Calculated properties

Compound, Space group, Theory, Remark, Magnetic moment [Bohr magnetons per atom]
cubic Ca3Ir4Ge13, "Pm-3n, cubic", DFT (r2SCAN), -, 0.00
hexagonal Ba4Mo14N21, "P-6, hexagonal", DFT (r2SCAN), -, 0.00
orthorhombic BaAcAgTe3, "Pnma, orthorhombic", r²SCAN+rVV10, -, 0.00
monoclinic GdHf16V(CN2)9N18, "Cm, monoclinic", DFT (r2SCAN), the magnetic order is undecided, 0.11
tetragonal RaLa2SnOS, "P4/nmm, tetragonal", r²SCAN+rVV10, -, 0.00
NaSbS2, R-3m, r²SCAN+rVV10, -, 0.00
trigonal Cr9Si2O15(CH3)2(BO3), "P3, trigonal", r²SCAN+U+rVV10, -, 0.00
K4Ta2Se9, P-1, r²SCAN0, -, 0.00
cubic Li3PoF, "Pm-3m, cubic", r²SCAN+rVV10, -, 0.00
monoclinic YCu2O4, "C2/c, monoclinic", hybrid DFT (HSE06), -, 0.00
tetragonal Th3Au4Sn4, "I-42m, tetragonal", DFT (r2SCAN), -, 0.00
monoclinic Hf4SbN4Te, "P2/m, monoclinic", DFT (r2SCAN), -, 0.00